First-principles data

- TaSiC2 [P-4m2], on the lattice of TiSiC2: PBEsol lowest zone-centre optic mode frequency (negative when imaginary) 175.1 cm-1
- Li2CdGeSe3Te [Cm, monoclinic]: PET-MAD-S 1.6 (machine-learned potential) lowest zone-centre optic mode frequency (negative when imaginary) 51.50 cm-1
- Co2PtAl3 [Cmmm]: PBEsol lowest zone-centre optic mode frequency (negative when imaginary) 138.3 cm-1
- Sn3SeTe2 [P-3m1], +1% uniaxial strain along [0001], other dimensions held: r²SCAN lowest zone-centre optic mode frequency (negative when imaginary) -63.93 cm-1
- MgZnIn [C2/m, monoclinic]: PET-OMAD-S (machine-learned potential) lowest zone-centre optic mode frequency (negative when imaginary) 69.64 cm-1
- CoIr5Si3 [I-4m2, tetragonal]: PBEsol lowest zone-centre optic mode frequency (negative when imaginary) 66.29 cm-1
- C2H6O6 [P2_1/c, monoclinic]: rVV10 lowest zone-centre optic mode frequency (negative when imaginary) 65.49 cm-1
- YMoN2 [R-3m, rhombohedral]: PET-OMAD-S (machine-learned potential) lowest zone-centre optic mode frequency (negative when imaginary) 153.1 cm-1
- FeZn2 [Pnma]: MACE-MPA-0 (machine-learned potential) lowest zone-centre optic mode frequency (negative when imaginary) 76.75 cm-1
- MgNbRuAl [F-43m]: vdW-DF lowest zone-centre optic mode frequency (negative when imaginary) 172.4 cm-1
- AgTl5 [I4/mcm, tetragonal]: PBEsol lowest zone-centre optic mode frequency (negative when imaginary) 18.39 cm-1
- Ga2AlNAs2 [P-3m1, trigonal]: PET-OMAD-S (machine-learned potential) lowest zone-centre optic mode frequency (negative when imaginary) -134.3 cm-1
- Cs4TiVF10 [C2/m, monoclinic]: MACE-MPA-0 (machine-learned potential) lowest zone-centre optic mode frequency (negative when imaginary) 16.77 cm-1
- C20H20AsF6O4S12 [P-1, triclinic], at 4 GPa: r2SCAN+D3(BJ) lowest zone-centre optic mode frequency (negative when imaginary) 48.29 cm-1
- Ni2AgAl5 [P2, monoclinic]: SevenNet-l3i5 (machine-learned potential) lowest zone-centre optic mode frequency (negative when imaginary) 34.94 cm-1
- W6IrRh [Pm-3, cubic]: MACE-MPA-0 (machine-learned potential) lowest zone-centre optic mode frequency (negative when imaginary) -39.53 cm-1
- C2F6Br5SeTa [Cmc2_1, orthorhombic]: PET-MAD-S 1.6+D3(BJ) (machine-learned potential) lowest zone-centre optic mode frequency (negative when imaginary) -26.25 cm-1
- Sr4N2FCl [R-3m, rhombohedral]: PET-MAD-S 1.6 (machine-learned potential) lowest zone-centre optic mode frequency (negative when imaginary) 44.46 cm-1
- Al8Pb [I4/mmm, tetragonal]: HSE06 lowest zone-centre optic mode frequency (negative when imaginary) 35.18 cm-1
- C7H8O2Te [P-1, triclinic], at 1 GPa: rVV10 lowest zone-centre optic mode frequency (negative when imaginary) 35.11 cm-1
- Nb2Pd2GeSi [Pmc21]: PET-OMat-S (machine-learned potential) lowest zone-centre optic mode frequency (negative when imaginary) 99.88 cm-1
- Hf4Co2Cu [R-3m, rhombohedral]: MACE-MPA-0 (machine-learned potential) lowest zone-centre optic mode frequency (negative when imaginary) 75.02 cm-1
- ZrNiSi3 [Cmmm]: PBEsol lowest zone-centre optic mode frequency (negative when imaginary) 83.08 cm-1
- LiZnAs [P6_3mc, hexagonal]: PET-OMat-S (machine-learned potential) lowest zone-centre optic mode frequency (negative when imaginary) 83.28 cm-1